## Tl2InGaCl6 [R-3]
r2SCAN+rVV10 results
VB1–VB2 splitting: 1.11 eV